DFT results

AuZnRbS$_{2}$ (Cccm, no. 66), temperature: 300
functional: Boltzmann equation in r²SCAN
mean lattice thermal conductivity at 300 K by the Boltzmann equation in r2SCAN: 0.83 W/(m K)
lattice thermal conductivity in r2SCAN at 300 K in the worst direction: 0.36 W/(m K)
ratio of the lattice thermal conductivity in r2SCAN at 300 K in the best direction to that in the worst: 3.21
mean width of the phonons, as a share of their frequency, in r2SCAN at 300 K: 3.5 %
share of the lattice thermal conductivity that is tunnelling between modes at 300 K by the Boltzmann equation in r2SCAN: 12.35 %

Mg$_{5}$CaO$_{6}$ (C2/m, no. 12), temperature: 300
functional: Boltzmann equation in r²SCAN
mean lattice thermal conductivity at 300 K by the Boltzmann equation in r2SCAN: 14.28 W/(m K)
lattice thermal conductivity in its worst direction at 300 K by the Boltzmann equation in r2SCAN: 12.99 W/(m K)
ratio of the best direction's lattice thermal conductivity to the worst's at 300 K by the Boltzmann equation in r2SCAN: 1.18
mean width of the phonons, as a share of their frequency, at 300 K by the Boltzmann equation in r2SCAN: 1.27 %

ZnCd$_{3}$Se$_{4}$ (P$\bar{4}$3m, no. 215), temperature: 300, grain: 1
functional: Boltzmann equation in r²SCAN
mean lattice thermal conductivity at 300 K by the Boltzmann equation in r2SCAN: 5.77 W/(m K)
lattice thermal conductivity in its worst direction at 300 K by the Boltzmann equation in r2SCAN: 5.77 W/(m K)
ratio of the best direction's lattice thermal conductivity to the worst's at 300 K by the Boltzmann equation in r2SCAN: 1.00
mean width of the phonons, as a share of their frequency, at 300 K by the Boltzmann equation in r2SCAN: 2.35 %
share of the lattice thermal conductivity that is tunnelling between modes at 300 K by the Boltzmann equation in r2SCAN: 2.63 %
mean lattice thermal conductivity in grains of 1 nm at 300 K by the Boltzmann equation in r2SCAN: 0.341 W/(m K)

InSiS$_{3}$ (R$\bar{3}$, no. 148), temperature: 300
functional: Boltzmann equation in r²SCAN+rVV10
mean lattice thermal conductivity at 300 K by the Boltzmann equation in r2SCAN: 5.15 W/(m K)
lattice thermal conductivity in r2SCAN at 300 K in the worst direction: 2.24 W/(m K)
ratio of the best direction's lattice thermal conductivity to the worst's at 300 K by the Boltzmann equation in r2SCAN: 2.96
mean width of the phonons, as a share of their frequency, at 300 K by the Boltzmann equation in r2SCAN: 1.76 %
share of the lattice thermal conductivity that is tunnelling between modes at 300 K by the Boltzmann equation in r2SCAN: 2.83 %